Compound, Case, Method, Remark, Result
organosilicate glass (SiCOH) with 25% of the bridging O atoms replaced by CH2 (Si32C16O48H32 supercell), "one Ar atom, at one cell's bottleneck, in a ring of 8 Si, 3 C and 5 O atoms, centred 1.76 Å from the nearest atom of the undisturbed glass, closest contact Ar to H 2.32 Å", transition-state theory on r2SCAN+rVV10, not checked against measurements; the glass is a bond-switching model; may hold only below about 10^5 Pa; uncertain by an order of magnitude or more; a real film may be far more permeable, log10 P at 25 °C for that cell (dilute-gas permeability P in mol/(m·s·Pa)) -23.8
one Li atom on a free-standing 1H-TaS2 sheet with an isolated Ta vacancy, -, RPBE on rev-vdW-DF2 geometries, not checked against measurements; a trap on the path costs more to leave, barrier to cross the sheet from its landing position 0.29 eV
asymmetric 45° grain boundary (11 -2 -9 -8)/(-3 10 -7 -12) in hcp Ru, -, LAK + Landauer transport, the same calculation in r2SCAN missed its lab check, resistance-area product 0.742 fΩ m²; mean reflection coefficient for electrons arriving from the (11 -2 -9 -8) grain 53.4 %; averaged electron reflection probability from the (-3 10 -7 -12)-oriented grain 56.5 %; conductance per area from the Landauer formula 0.7412 ×10¹⁵ S/m²
pristine W(110) compared to a-HfO2 with a surface OH density of 6.7 per nm², "initial uptake of (cyclopentadienyl)tris(dimethylamido)zirconium with no inhibitor, precursor at 10 Pa", transition-state theory on optB88-vdW//r2SCAN+rVV10 (no better than guessing on published processes), "r2SCAN+rVV10 missed its lab check on sticking probabilities; first steps on ideal surfaces, not a film's selectivity; one patch of a glass that a learned potential made; this approach missed its lab check on selectivity; uptake on HfO2 may be too high; uptake on W(110) may be too high", log10 of the W(110)/HfO2 uptake rate ratio at 150 °C 0.0; log10 of the W(110)/HfO2 uptake rate ratio at 250 °C 0.0; log10 of the W(110)/HfO2 uptake rate ratio at 350 °C 0.0
gaseous YMe3, name: trimethylyttrium, ωB97M-V without VV10//ωB97X-D3(BJ), not checked against measurements, isotropic static electronic polarizability 12.8 Å3
Si–O bond cleavage in SiF3-OGe(OH)3 (a cluster model of SiGe oxide) by HF and H3O⁺ in aqueous solution, "3 further explicit waters, etchant at 1 mol/L, its parts already together, associative path", PBE0-D3(BJ)/SMD//B3LYP-D4, this method missed its lab check; the change with temperature is unreliable, "log10 k (Eyring, per bond, k in s⁻¹, 80 °C, 1 M preassociated etchant) 5.1"
the gas-phase reaction AlMe2(OEt) → AlMe2(OH) + C2H4, -, r2SCAN-D4//PBE0-D3(BJ), not checked against measurements, one-step activation enthalpy at 298 K 251.4 kJ/mol
Ge-Ge bond cleavage by F⁻ in the germanium cluster model Ge(OH)3-GeH3 in water, "3 further explicit waters, etchant at 1 mol/L, associative path", r2SCAN-D4/SMD//B3LYP-D4, this method missed its lab check, "ΔG_RC relative to isolated reactants (T = 25 °C) 19.3 kJ/mol; free energy of intermediate 1 (adduct) at 25 °C with respect to the separated reactants 30.1 kJ/mol; free energy of the Ge–Ge cleavage transition state TS2 at 25 °C relative to the reactants at infinite separation 116.5 kJ/mol; relative free energy of the bond-cleaved second intermediate bearing a new group on its center (25 °C, sum of isolated reactants set to zero) 106.7 kJ/mol; G_rel of the 3rd TS (H transfer, T = 25 °C, zero at separated reactants) 108.9 kJ/mol; Gibbs free energy change from the separated reactants to the product complex at 25 °C 10.9 kJ/mol"
amorphous SiO2 with 4.1 OH per nm², "reaction OH* + CF3COOH → O2CCF3* + H2O (surface group's replacement), 1.45 nm² cell", HSE06-D3(BJ)//r2SCAN+rVV10, not checked against measurements; one patch of a glass that a learned potential made, "transition-state energy relative to the adsorbed state 1.16 eV; E_TS − E(separated reactants) 0.19 eV; E_b,rev referenced to the adsorbed products 0.66 eV"
w-AlN with 6.25% Si and 2.08% compensating vacancies on the cation sublattice, "(0001) film at +1% biaxial strain, one quasi-random Al44Si3N48 cell", r2SCAN+rVV10, -, effective coordination number of Al 4.0; mean interatomic distance from Al to its bonded neighbors 1.895 Å; effective coordination number of Si 3.9; mean interatomic distance from Si to its bonded neighbors 1.771 Å; effective coordination number of N 3.9; mean interatomic distance from N to its bonded neighbors 1.884 Å
reaction Co(iPr-dad)2(g) + 1/3 Si3H8(g) → CoSi(s) + 2 CH3CH(CH3)NCCHNC(CH3)CH3(g) + 10/3 H2(g), "iPr-dad: 1,4-diisopropyl-1,4-diazabutadiene", ωB97M-V with measured sublimation enthalpies and rev-vdW-DF2's formation energy of the solid, this method missed its lab check, heat of reaction at 298 K (ΔH) 2.07 eV
baddeleyite-type HfO2, "interstitial Ti, charge +3, spin 1/2, about C1 symmetry, nucleus: Ti with 6 O at 1.89 to 2.67 Å and 2 Hf at 2.57 to 2.69 Å, part of the defect and with the most spin", DFT-HSE06, not checked against measurements, ⁴⁷Ti QCC 96.9 MHz; quadrupolar asymmetry parameter η_Q 0.30
the gas-phase reaction AlBrI2 → AlI2 + Br, -, a collision-limit estimate on CCSD(T)//PBE0-D3(BJ) with Lindemann falloff, not checked against measurements, log10 of the upper limit to the rate constant in s⁻¹ at 300 °C in 100 Pa of N2 -22.7
6-atom silver cluster on the bare (0001) face of β-Si3N4, "lowest form found, unreacted with the surface", rev-vdW-DF2, "the same calculation in r2SCAN+rVV10 missed its lab check; the surface is metastable, as it has a lower form", E_b/n relative to isolated adatoms (positive = attractive) 0.37 eV; energy cost of splitting off one atom as an isolated adatom 0.48 eV; excess energy per atom relative to the bulk metal 0.33 eV; E_b/n relative to isolated gas-phase atoms (positive = bound) 2.43 eV; binding energy relative to separate adsorbed clusters of 4 and 2 atoms (positive if bound) 0.50 eV; binding energy relative to separate adsorbed clusters of 3 and 3 atoms (positive if bound) 0.59 eV
"tetragonal (P42/nmc) ZrO2 with Ge on 6.25% of the cation sites, with the dopants filling adjacent cation planes in turn, normal to the polar phase's c axis", "stress-free, Zr30Ge2O64 cell", DFT-PBEsol, the same calculation in r2SCAN+rVV10 missed its lab check, energy referenced to the polar Pca21 structure -22.7 meV per formula unit
reactant complex of the gas-phase ligand exchange Cu(Me-amd) + SiH2Cl2 → CuCl + SiH2ClN(C(CH3)(NCH3))(CH3), "singlet; Me-amd: N,N'-dimethylacetamidinate", ωB97M-V//ωB97X-D3(BJ), not checked against measurements, ΔH_298 with respect to the isolated reactants -82.2 kJ/mol
"Sn-substituted Pca2₁ Hf0.5Zr0.5O2, 12.5% of cation sites", "stress-free, one quasi-random Hf14Zr14Sn4O64 cell", DFT-HSE06, not checked against measurements, a-axis lattice constant 5.296 Å; b 5.035 Å; c lattice parameter 5.082 Å
adsorbed Ti(N(CH3)2)(NH2) on the nitrogen/titanium-terminated (100) surface of TiN, -, optB88-vdW//rev-vdW-DF2, the same calculation in rev-vdW-DF2 missed its lab check, "formation energy ΔE_f with respect to solid titanium and gaseous CH4, NH3 and H2 -0.35 eV"
wurtzite AlN with Mg on 8.33% of the cation sites and Zr on 8.33% of the cation sites, "(0001) film at +3% biaxial strain, one quasi-random Al40Mg4Zr4N48 cell, single domain", DFT-r2SCAN, the same calculation in r2SCAN+rVV10 missed its lab check, "clamped-film piezoelectric coefficient d33,f along the film normal 12.29 pm/V"
a-In–Ga–Zn–O with cation ratio In:Ga:Zn = 3:1:1, "O atom (bonded to 2 In, 1 Ga and 1 Zn at 1.97 to 2.27 Å), defect-free, quenched sample 1", DFT-r2SCAN, such values missed their lab check; a learned potential made the glass, ¹⁷O C_Q 1.09 MHz; η_Q 0.48
a-TiO2 with an OH site density of 4.1 sites/nm², "reaction [C6H6N]* + MoCl5 → Cl* + [C6H6N]MoCl4 at a full inhibitor layer of aniline (bound by aniline + OH* → C6H6N* + H2O; 2.7 per nm²), less one molecule per cell,, 1.46 nm² cell, gas at 10 Pa", transition-state theory on rev-vdW-DF2//r2SCAN+rVV10, "not checked against measurements; from a constrained structure, not a true saddle; in the adsorbed product the ligand only bridges to the surface; one patch of a glass that a learned potential made; the products lie above the transition state; with estimated vibrations", log10 of the rate constant of the reverse reaction in s⁻¹ at 400 °C 11.9
gaseous ZrF3, name: zirconium trifluoride, binary-encounter-Bethe (BEB) theory on Hartree-Fock orbitals with an ωB97M-V threshold, not checked against measurements; Hartree-Fock's electronic state may differ from DFT's, electron-impact TICS at 70 eV 6.13 Å²; electron-impact TICS at 100 eV 6.53 Å²; electron-impact TICS at 200 eV 5.95 Å²; electron-impact TICS at 500 eV 3.92 Å²; electron-impact TICS at 1000 eV 2.49 Å²
bare (110) face of NiAl, "surface Al atom (bonded to 6 Ni and 2 Al, and to F and C of the adsorbate; 0.5 Å above the adsorbate-free surface's top heavy atom) beside reacted CF (split into C (on Al and Ni) and F (on Al)), coverage 1.08 per nm²", RPBE ΔSCF on r2SCAN+rVV10 geometries, "its lab check passed, but had no case like this; its calibration, in a metal, may not carry over; other products may be lower", Fermi-referenced Al 2p3/2 XPS binding energy calibrated to a single measured peak 72.87 eV
"NiCp2 adsorbed on hydroxylated α-Al2O3(0001), with 15.3 bridging OH per nm²", "coverage 0.73 per nm², intact", r2SCAN+rVV10, -, shortest non-bonded adsorbate H to surface O distance 2.27 Å; maximum change in Ni–C bond length upon adsorption 0.012 Å